Simulation summary

H adatom on C-precovered, Al-terminated Al3Ti(110) (10.7 C/nm²), supercell area of 1.4 nm²
functional: rev-vdW-DF2
remark: the surface itself rearranges; the layer rearranges into a lower form than its reference; the layer has a lower arrangement that the search missed; may include a further rebuilding of the surface
adsorbate-induced work function change: -0.09 eV
highest harmonic vibrational frequency of the adsorbate: 1220 cm^-1

adsorbed CCHCHCHC on IrAl(110) (mixed Al/Ir termination, Al precoverage 15.6 nm⁻²), supercell area of 1.02 nm²
functional: rev-vdW-DF2
adsorbate-induced work function change: -0.36 eV
highest harmonic vibrational frequency of the adsorbate: 3057 cm^-1

MoF6 on the Si-terminated tetragonal MoSi2(112) surface at an initial Mo coverage of 19.4 atoms/nm², supercell area of 1.24 nm²
functional: rev-vdW-DF2
remark: an adsorbed state may be short-lived
adsorbate-induced work function change: 1.08 eV